{"formula": "CuSbTe", "sg": "P213, no. 198", "case": "P atom occupying a Te lattice site, site fraction 1/8", "xc": "DFT-r2SCAN", "density of states within about 0.4 eV of the Fermi level [states/eV per atom]": 0.451}
{"formula": "manganese rhodium selenide MnRh5Se8", "sg": "I-4m2, no. 119", "case": "neutral Rh monovacancy (6-fold site), cell size N_atoms = 28", "xc": "DFT-r2SCAN", "density of states within about 0.4 eV of the Fermi level [states/eV per atom]": 0.473, "spin polarisation near the Fermi level [%]": 10.91, "net spin moment of the cell [μB]": 6.469, "largest spin moment on one atom [μB]": 3.859}
{"formula": "C15 TaV2", "sg": "Fd-3m", "case": "Mg substituting for V, 1 in 16", "xc": "r2SCAN+rVV10", "density of states within about 0.4 eV of the Fermi level [states/eV per atom]": 1.054}
{"formula": "Cr", "sg": "Im-3m, no. 229", "case": "Co substitutional, doped with 12.5% cobalt", "xc": "DFT-r2SCAN", "density of states within about 0.4 eV of the Fermi level [states/eV per atom]": 0.846, "spin polarisation near the Fermi level [%]": -0.71, "net spin moment of the cell [μB]": 1.869, "largest spin moment on one atom [μB]": 1.658}
{"formula": "intermetallic Mo3Ir", "sg": "Pm-3n, no. 223", "case": "Ga atom occupying an Ir lattice site, site fraction 1/8", "xc": "AM05", "density of states within about 0.4 eV of the Fermi level [states/eV per atom]": 1.002}
{"formula": "titanium tin platinum selenide TiSnPt2Se8", "sg": "C2/m, no. 12", "case": "neutral Sn interstitial, cell size N_atoms = 24", "xc": "v2-sregTM", "density of states within about 0.4 eV of the Fermi level [states/eV per atom]": 0.296}
{"formula": "C2HfN2Zr3", "sg": "Pmm2, no. 25", "case": "Mo atom occupying a Zr lattice site (site 3 of 3), site fraction 1/12", "xc": "vdW-DF-cx", "density of states within about 0.4 eV of the Fermi level [states/eV per atom]": 0.267}
{"formula": "intermetallic Ca3ZnAl3Sn2", "sg": "P31m, no. 157", "xc": "DFT-HSE06", "density of states within about 0.4 eV of the Fermi level [states/eV per atom]": 0.290}
{"formula": "intermetallic Rh4CuAl5", "sg": "P4/mmm, no. 123", "xc": "DFT-HSE06", "density of states within about 0.4 eV of the Fermi level [states/eV per atom]": 0.172}
{"formula": "D019 SnTi3", "case": "Pt atom occupying a Sn lattice site, doped with 16.7% platinum", "xc": "MS0", "remark": "doubtful: the average over energy may be far from the value at the Fermi level itself, and can even change the other way", "density of states within about 0.4 eV of the Fermi level [states/eV per atom]": 1.100}
{"formula": "MoNi7", "sg": "P-6m2", "case": "neutral Ni vacancy (site 1 of 3), 24-atom cell", "xc": "vdW-DF3-opt2", "density of states within about 0.4 eV of the Fermi level [states/eV per atom]": 1.375}
{"formula": "CaYPd6", "sg": "P4/mmm", "case": "neutral Y-on-Pd antisite (next to 4 Ca and 8 Pd), 32-atom cell", "xc": "DFT-r2SCAN", "density of states within about 0.4 eV of the Fermi level [states/eV per atom]": 0.389}
{"formula": "intermetallic Cr3Ni12Zn", "sg": "P4/mmm, no. 123", "case": "Pd atom occupying a Ni lattice site (site 1 of 5), doped with 8.33% palladium", "xc": "DFT-r2SCAN", "density of states within about 0.4 eV of the Fermi level [states/eV per atom]": 1.094, "spin polarisation near the Fermi level [%]": 30.94, "net spin moment of the cell [μB]": 8.12, "largest spin moment on one atom [μB]": 3.065}
{"formula": "intermetallic CuPdAu7", "sg": "P312, no. 149", "xc": "DFT (LDA)", "density of states within about 0.4 eV of the Fermi level [states/eV per atom]": 0.326}
{"formula": "intermetallic TaPd5Al", "sg": "P4/mmm, no. 123", "case": "vanadium atom occupying a Ta lattice site, site fraction 1/4", "xc": "DFT-r2SCAN", "density of states within about 0.4 eV of the Fermi level [states/eV per atom]": 0.179, "spin polarisation near the Fermi level [%]": 27.38, "net spin moment of the cell [μB]": 1.933, "largest spin moment on one atom [μB]": 1.895}
{"formula": "yttrium gallium telluride Y2GaTe", "sg": "C2/c, no. 15", "case": "Si atom occupying a Ga lattice site, site fraction 1/10", "xc": "SOGGA", "density of states within about 0.4 eV of the Fermi level [states/eV per atom]": 0.592}
{"formula": "intermetallic HfPdAgAl", "sg": "F-43m, no. 216", "xc": "DFT-HSE06", "density of states within about 0.4 eV of the Fermi level [states/eV per atom]": 0.314}
{"formula": "intermetallic TaNi7", "sg": "Fm-3m, no. 225", "case": "neutral Ni-on-Ta antisite, cell size N_atoms = 32", "xc": "DFT-r2SCAN", "remark": "doubtful: two programs disagree under PBEsol", "density of states within about 0.4 eV of the Fermi level [states/eV per atom]": 1.038, "spin polarisation near the Fermi level [%]": -67.32, "net spin moment of the cell [μB]": 13.64}
{"formula": "intermetallic Ca2PtPd3Ga4", "sg": "C222, no. 21", "xc": "GAM", "density of states within about 0.4 eV of the Fermi level [states/eV per atom]": 0.468}
{"formula": "hafnium tantalum selenide Hf4TaSe10", "sg": "P-1, no. 2", "xc": "HSEsol", "density of states within about 0.4 eV of the Fermi level [states/eV per atom]": 0.219}
{"formula": "intermetallic Ba5Al5Sn", "sg": "P-6m2, no. 187", "case": "Cd atom occupying a Sn lattice site, site fraction 1/4", "xc": "DFT-HSE06", "density of states within about 0.4 eV of the Fermi level [states/eV per atom]": 0.386}
{"formula": "V5Mo3", "sg": "P4/mmm", "case": "W substituting for Mo (site 2 of 2), 1 in 12", "xc": "r2SCAN+D3(BJ)", "density of states within about 0.4 eV of the Fermi level [states/eV per atom]": 1.054}
{"formula": "CaCo2GeSi", "sg": "I4mm, no. 107", "xc": "r2SCAN+SOC", "density of states within about 0.4 eV of the Fermi level [states/eV per atom]": 0.442}
{"formula": "NbWS2Te2", "case": "neutral W vacancy in a sheet, 36-atom cell", "xc": "HISS", "density of states within about 0.4 eV of the Fermi level [states/eV per atom]": 0.246}